Simulation summary

With HSE06, we obtain for In₄Se₅S in Imma a theoretical energy band gap of 1.13 eV.
With HSE06, we obtain for TmLuO₂(O₂) in P1̄ (remark: 4f levels left out) a theoretical energy band gap of 5.39 eV.
Calculations on Ca2ErTaO6 in P21/c with r2SCAN (remark: 4f levels left out) yield a theoretical energy band gap of 4.65 eV.
Calculations on PdHfF₈ in C2/c with HSE06 yield a theoretical energy band gap of 3.63 eV.
Calculations on CsRbTlAlO4 in I-4 with HSE06 yield a theoretical energy band gap of 3.32 eV.
With HSE06, we obtain for Cu₁₀Al₆TiTe₁₆ in I4̄3m a theoretical energy band gap of 1.93 eV.
Calculations on In₁₂SnSi₁₁Se₃₆ in P3m1 with HSE06+D3 yield a theoretical energy band gap of 1.52 eV.
Calculations on rock-salt CaO in Fm-3m (start: r²SCAN) with GW (G0W0 from r2SCAN) yield a theoretical energy band gap of 6.45 eV. Experiment gives it a band gap of 7.09 eV (rock-salt).
Calculations on HfSn₃O₈ in Pmmm with r2SCAN yield a theoretical energy band gap of 2.14 eV.
With HSE06, we obtain for Ga₂Ge₂O₇ in P1̄ a theoretical energy band gap of 4.21 eV.
With HSE06, we obtain for CsSiTe₂ in P4₂/nmc a theoretical energy band gap of 2.18 eV.
Calculations on BiVO2F6 in Amm2 with r2SCAN+rVV10 yield a theoretical energy band gap of 2.33 eV.
Calculations on Ti₈CN₄ in P4̄m2 with HSE06 yield a theoretical energy band gap of 0.00 eV.
With HSE06, we obtain for Ag₃Mg₂AsO₆ in P6₃/mcm a theoretical energy band gap of 2.09 eV.
Calculations on Ti₄Sn₂N₃ in P3̄m1 with r2SCAN yield a theoretical energy band gap of 0.00 eV.
With r2SCAN, we obtain for Gd₂MgBe₂Si₂O₁₀ in P2₁/c a theoretical energy band gap of 4.79 eV.